Calculated properties

[PBE0-D3(BJ)//ωB97X-D3(BJ)] gas-phase addition of H2O to WOF4 to form W(OH)2F4 (remark: not checked against measurements): reaction enthalpy ΔHr (298 K) = -21.7 kJ mol⁻¹